Computed values

1. In2CTe (11-20) surface in R3m, 6.0 Å thick layer: PBE ionization potential 4.64 eV
2. PbSbS2Br in C2/m, sulfur-site chlorine (4-fold site), sublattice concentration 1/12: r2SCAN energy of substitution -0.33 eV
3. Ta4NbVC4 in C2/m: PET-OMat-S (machine-learned potential) bulk modulus B0 250 GPa
4. Ni3Al4 in C2/m: EAM (force field) VRH shear modulus G 42.03 GPa, Hill Young's modulus EH 114.2 GPa
5. HfTi3N2 in Pmn21: r2SCAN density of states within about 0.4 eV of the Fermi energy 0.465 states/eV per atom
6. hcp Li (0001) surface in P63/mmc, 10.0 Å thick layer: LDA workfunction 3.45 eV [experiment: Li (phase not stated): work function = 2.9 eV (relatively uncertain value, field emission)]
7. GaSb, (110)-oriented slab, thickness: approx. 13 Å: PBE ionization potential 4.48 eV
8. pyrite-type PdSe2, palladium-site copper, sublattice concentration 1/8: PBE (remark: doubtful: it includes the strain energy of another functional's geometry) energy of substitution 0.45 eV
9. Ta2O5 in Cmmm, (010) surface, 13.0 Å film: PBE electron affinity χ 4.62 eV [experiment: Ta2O5 (phase not stated): electron affinity = 3.3 eV]
10. BaCdSbF (1 0 0) surface in P4/nmm, 9.3 Å thick layer: rev-vdW-DF2 electron affinity χ 2.75 eV
11. WMo2 in I4/mmm, (001) surface, 9.4 Å film: PBE (remark: doubtful: it includes the strain energy of another functional's geometry) E_surf 3.15 J/m²
12. Cs4RhCuC4 (11-20) surface in P-3m1, 11.2 Å thick layer: PBEsol average nearest-neighbor distance 2.122 Å, film thickness t from the outermost nuclear positions 8.822 Å, separation of the closest pair of atoms 1.277 Å
13. CdHgTe2 in P3m1, neutral tellurium vacancy (next to 3 Cd and 1 Hg), 36-atom supercell, referenced to the pure elements: PET-OMat-S (machine-learned potential) ΔEf 1.50 eV
14. TiMoAlC in P-6m2: PBE density of states within about 0.4 eV of the Fermi energy 0.478 states/eV per atom
15. CsTlClI (1 1 0) surface in P4mm, 7.0 Å thick layer: PBEsol theoretical lowest direct band-gap energy E_dir 3.367 eV
16. MoPt in Pmma: PBEsol density of states within about 0.2 eV of the Fermi energy 0.723 states/eV per atom, average vF 3.732 10⁵ m/s